At the DFT (PBE) level, Ba1 Mo1 O6 Sr1 W1 (space group P4mm) (1/1 superlattice) shows a volume per atom of 13 A^3/atom.
At the SevenNet-0 (machine-learned potential) level, ZrWN2 (space group P-3m1) shows an elastic stiffness coefficient c<sub>44</sub> of 62.85 GPa, a frequency of the highest optical mode at Γ in the computed cell of 609.7 cm^-1, a VRH Poisson's ratio of 0.386, a longitudinal wave velocity of the polycrystalline aggregate of 6.570 km s⁻¹, an isotropic aggregate V<sub>S</sub> of 2.827 km s⁻¹ and a Debye temperature from elastic wave velocities of 428.3 K.
According to MACE-MPA-0+D3(BJ) (machine-learned potential), Li1 Na1 Te1 (space group P4/nmm) has an arithmetic mean of the Voigt and Reuss shear moduli of 14.96 GPa, a Hill Young's modulus E<sub>H</sub> of 37.68 GPa, an elastic stiffness coefficient c<sub>11</sub> of 60.18 GPa, an elastic stiffness coefficient c<sub>12</sub> of 5.16 GPa, an elastic stiffness coefficient c<sub>13</sub> of 14.19 GPa and an elastic stiffness coefficient c<sub>33</sub> of 47.59 GPa.
At the DFT (PBEsol) level, Ag1 Cu1 Pd1 Sn1 (space group Pm) (1/1 superlattice) shows a volume per atom of 16 A^3/atom.
According to DFT (PBE), Sc2PBi (space group R-3m) has a D(E) averaged from about 0.4 eV below to about 0.4 eV above E<sub>F</sub> of 0.489 states/eV per atom.
According to TPSS, Au2AlPbO4 (space group P-3m1) (1 + 1 superlattice) has a D(E) averaged from about 0.4 eV below to about 0.4 eV above E<sub>F</sub> of 0.219 states/eV per atom.
At the r²SCAN+D3(BJ) level, a sheet of GaSe shows an electron affinity χ of 3.6 eV.
According to r²SCAN+D3(BJ), a sheet of Bi2 S1 Te2 (double layer, interlayer rotation 180°, Te at the S top site) has an electron affinity χ of 4.5 eV.
At the PBE+D3(BJ) level, a sheet of Sc2SeTe2 (two layers, parallel, Te over Se) shows a calculated direct gap E<sub>g</sub>,dir of 0.961 eV.
At the PET-MAD-S 1.6 (machine-learned potential) level, As1 Mg2 Na2 Sb1 (space group Pmma) (1/1 superlattice) shows a bulk modulus B<sub>0</sub> of 29 GPa.
According to DFT (PBEsol), FeCoNi (space group I4mm) has a D(E) averaged from about 0.4 eV below to about 0.4 eV above E<sub>F</sub> of 1.108 states/eV per atom, a spin polarization P close to the Fermi level of -52.50 % and a maximum spin magnetic moment on a single atom of 2.496 Bohr magnetons.
According to LAK, K1 O1 Se1 Tl1 (space group Pmm2) (remark: doubtful: it includes the strain energy of another functional's geometry) has a ΔH<sub>f</sub> of -0.8 eV per atom.
At the PBE+D3(BJ) level, a sheet of Ga1 Te1 shows a calculated direct gap E<sub>g</sub>,dir of 1.956 eV.
At the DFT (PBE) level, InAlGaN3 (space group Pmm2) (2 + 2 superlattice) shows an electron band mass of 0.15 m_e.
According to r²SCAN+D3(BJ), a sheet of S2 Ta1 has a D(E) averaged from about 0.2 eV below to about 0.2 eV above E<sub>F</sub> of 0.520 states/eV per atom.
At the SCC-DFTB (tight binding) level, a sheet of Si (bilayer, 0° twist, Si atop Si) shows a D(E) averaged from about 0.2 eV below to about 0.2 eV above E<sub>F</sub> of 0.090 states/eV per atom.